Calculated properties

monoclinic SnGe5 [C2/m], (001) biaxial strain, ε = +1% by DFT-LDA -> strain energy Es 1.962 meV/atom, direction-averaged in-plane stress σip (positive for tension) 1.301 GPa